First-principles data

formula & case & method & remark & result \\
\hline
R3m InGaZnO$_4$ with 11.1% of the Ga atoms replaced by Se (1.4×10²¹ cm⁻³) & host crystal with unmixed Ga and Zn layers at its undoped r2SCAN lattice constants, regularly spaced neutral dopants on sites with mirror symmetry only, without spin-orbit effects & HSE06 on r2SCAN geometries & not checked against measurements; another form is close in energy, and other methods may prefer it & CB group velocity divided by that of the pristine host, corrected for supercell folding and taken at the level one electron per impurity atom would reach 0.95; unfolded CB spectral weight at E$_F$ assuming 1 e⁻ per dopant 85 %; projection of the conduction band onto Se atoms at the Fermi energy for one electron per dopant atom 2.5 %; site-projected conduction-band weight (replaced atom, before doping, at the level reached with one electron per dopant) 1.8 % \\
F-43m phase of GaAs with Sn-for-As substitution at 6.25% of the As positions (doping level 1.4×10²¹ cm⁻³) & periodic dopants in charge state q = 0, undoped lattice parameters from r2SCAN, w/o SOC & r²SCAN & not checked against measurements; the mass is rough, as the band is strongly mixed & band velocity at the Fermi surface normalized to the undoped band's (corrected for the dopant array's band folding) 1.02 \\
F-43m phase of GaSb with C-for-Sb substitution at 6.25% of the Sb positions (doping level 1.1×10²¹ cm⁻³) & periodic impurity array (q = 0), undoped r2SCAN+rVV10 latt. params., w/o SOC & TASK on r2SCAN geometries & not checked against measurements & band velocity at the Fermi surface normalized to the undoped band's (corrected for the dopant array's band folding) 0.94; spectral weight retained by the unfolded band at E$_F$ 86 %; carbon admixture in the band at the Fermi energy 1.2 %; projection of the pristine host band onto the atom the dopant replaces, at the Fermi surface 4.8 % \\
MgZnO2 (Pmc21) with Ge on 12.5% of the Zn sites (2.6×10²¹ cm⁻³) & ordered alloy, periodic array of neutral dopants, at the undoped r2SCAN lattice, site symmetry m, no spin-orbit coupling & HSE06 on r2SCAN geometries & not checked against measurements; the host is distorted throughout the cell; another form is close in energy, and other methods may prefer it & CB group velocity divided by that of the pristine host, corrected for supercell folding and taken at the level one electron per impurity atom would reach 0.79; unfolded CB spectral weight at E$_F$ assuming 1 e⁻ per dopant 78 %; projection of the conduction band onto Ge atoms at the Fermi energy for one electron per dopant atom 7.6 %; site-projected conduction-band weight (replaced atom, before doping, at the level reached with one electron per dopant) 3.9 % \\
Fd-3m diamond containing 2.8×10²¹ cm⁻³ of substitutional Ge (1.56% of all C sites) & periodic dopants in charge state q = 0, undoped lattice parameters from r2SCAN, w/o SOC & HSE06 on r2SCAN geometries & not checked against measurements & CB group velocity divided by that of the pristine host, corrected for supercell folding and taken at the level one electron per impurity atom would reach 0.94; unfolded CB spectral weight at E$_F$ assuming 1 e⁻ per dopant 91 %; projection of the conduction band onto Ge atoms at the Fermi energy for one electron per dopant atom 2.7 %; site-projected conduction-band weight (replaced atom, before doping, at the level reached with one electron per dopant) 1.6 % \\
P-4m2 InAlP$_2$ with 6.8×10²⁰ Sn atoms/cm³ occupying 6.25% of the Al positions & ordered alloy, neutral dopants in a periodic supercell, undoped r2SCAN lattice parameters, without SOC & TASK on r2SCAN geometries & not checked against measurements & CB group velocity divided by that of the pristine host, corrected for supercell folding and taken at the level one electron per impurity atom would reach 1.04; unfolded CB spectral weight at E$_F$ assuming 1 e⁻ per dopant 96 %; projection of the conduction band onto Sn atoms at the Fermi energy for one electron per dopant atom 5.4 %; site-projected conduction-band weight (replaced atom, before doping, at the level reached with one electron per dopant) 1.0 % \\
ZnTe (F-43m) with I replacing 1.56% of the Te atoms (2.8×10²⁰ cm⁻³) & periodic impurity array (q = 0), undoped r2SCAN+rVV10 latt. params., w/o SOC & r²SCAN & not checked against measurements & band velocity at the Fermi surface normalized to the undoped band's (corrected for the dopant array's band folding) 0.98; spectral weight retained by the unfolded band at E$_F$ 98 %; iodine admixture in the band at the Fermi energy 1.5 %; projection of the pristine host band onto the atom the dopant replaces, at the Fermi surface 0.7 % \\
heavily doped Si (Fd-3m) with O substituting for 1.56% of the host atoms (7.7×10²⁰ cm⁻³) & periodic neutral dopants on C$_{2v}$ sites, pristine r2SCAN cell, no SOC & TASK on r2SCAN geometries & not checked against measurements & CB group velocity divided by that of the pristine host, corrected for supercell folding and taken at the level one electron per impurity atom would reach 0.93; unfolded CB spectral weight at E$_F$ assuming 1 e⁻ per dopant 77 %; projection of the conduction band onto O atoms at the Fermi energy for one electron per dopant atom 1.2 %; site-projected conduction-band weight (replaced atom, before doping, at the level reached with one electron per dopant) 1.6 % \\
P-4m2 phase of InAlP$_2$ in which magnesium substitutes for 12.5% of the indium atoms (1.4×10²¹ dopants per cm³) & ordered alloy, neutral dopants in a periodic supercell, undoped r2SCAN lattice parameters, without SOC & TASK on r2SCAN geometries & not checked against measurements & band velocity at the Fermi surface normalized to the undoped band's (corrected for the dopant array's band folding) 0.91; spectral weight retained by the unfolded band at E$_F$ 90 %; magnesium admixture in the band at the Fermi energy 1.0 %; projection of the pristine host band onto the atom the dopant replaces, at the Fermi surface 2.1 % \\
P-4m2 phase of GaAlAs$_2$ in which magnesium substitutes for 12.5% of the gallium atoms (1.4×10²¹ dopants per cm³) & ordered alloy, neutral dopants in a periodic supercell, undoped r2SCAN lattice parameters, without SOC & TASK on r2SCAN geometries & not checked against measurements & band velocity at the Fermi surface normalized to the undoped band's (corrected for the dopant array's band folding) 0.90; spectral weight retained by the unfolded band at E$_F$ 84 %; magnesium admixture in the band at the Fermi energy 1.1 %; projection of the pristine host band onto the atom the dopant replaces, at the Fermi surface 1.8 % \\
Si3Ge (P-4m2) with Sb on 1.04% of the Si sites (3.8×10²⁰ cm⁻³) & ordered alloy, periodic array of neutral dopants, site beside 2 Si and 2 Ge, at the undoped r2SCAN lattice, site symmetry mm2, no spin-orbit coupling & TASK on r2SCAN geometries & not checked against measurements; another form is close in energy, and other methods may prefer it & band velocity at the Fermi surface normalized to the undoped band's (corrected for the dopant array's band folding) 1; spectral weight retained by the unfolded band at E$_F$ 99 %; antimony admixture in the band at the Fermi energy 2.5 %; projection of the pristine host band onto the atom the dopant replaces, at the Fermi surface 0.7 % \\
2H-WS$_2$ (P63/mmc) with a substitutional Sb_S density of 7.7×10²⁰ cm⁻³ (2.08% of the S sublattice) & bulk layered material, ordered neutral dopants, lattice constants fixed at pristine r2SCAN+rVV10 values, SOC neglected & TASK on r2SCAN+rVV10 geometries & not checked against measurements & band velocity at the Fermi surface normalized to the undoped band's (corrected for the dopant array's band folding) 0.85; spectral weight retained by the unfolded band at E$_F$ 74 %; antimony admixture in the band at the Fermi energy 7.1 %; projection of the pristine host band onto the atom the dopant replaces, at the Fermi surface 0.7 % \\
AlSb (F-43m) with Si replacing 3.12% of the Sb atoms (5.4×10²⁰ cm⁻³) & periodic impurity array (q = 0), undoped r2SCAN+rVV10 latt. params., w/o SOC & LAK on r2SCAN geometries & not checked against measurements & band velocity at the Fermi surface normalized to the undoped band's (corrected for the dopant array's band folding) 0.99; spectral weight retained by the unfolded band at E$_F$ 99 %; silicon admixture in the band at the Fermi energy 2.3 %; projection of the pristine host band onto the atom the dopant replaces, at the Fermi surface 2.7 % \\
heavily vanadium-doped ZnO (P63mc, 2.78% of the zinc replaced, 1.2×10²¹ dopant atoms/cm³) & periodic dopants in charge state q = 0, undoped lattice parameters from r2SCAN, w/o SOC & TASK on r2SCAN geometries & not checked against measurements & band velocity at the Fermi surface normalized to the undoped band's (corrected for the dopant array's band folding) 0.93; spectral weight retained by the unfolded band at E$_F$ 89 %; vanadium admixture in the band at the Fermi energy 7.8 %; projection of the pristine host band onto the atom the dopant replaces, at the Fermi surface 1.2 % \\
F-43m phase of ZnTe with Al-for-Zn substitution at 6.25% of the Zn positions (doping level 1.1×10²¹ cm⁻³) & periodic impurity array (q = 0), undoped r2SCAN+rVV10 latt. params., w/o SOC & r²SCAN & not checked against measurements & band velocity at the Fermi surface normalized to the undoped band's (corrected for the dopant array's band folding) 0.99; spectral weight retained by the unfolded band at E$_F$ 90 %; aluminum admixture in the band at the Fermi energy 9.1 %; projection of the pristine host band onto the atom the dopant replaces, at the Fermi surface 3.5 % \\
GaSb (F-43m) with Cd replacing 1.56% of the Ga atoms (2.7×10²⁰ cm⁻³) & periodic impurity array (q = 0), undoped r2SCAN+rVV10 latt. params., w/o SOC & r²SCAN & not checked against measurements & band velocity at the Fermi surface normalized to the undoped band's (corrected for the dopant array's band folding) 0.97; spectral weight retained by the unfolded band at E$_F$ 93 %; cadmium admixture in the band at the Fermi energy 1.4 %; projection of the pristine host band onto the atom the dopant replaces, at the Fermi surface 0.4 % \\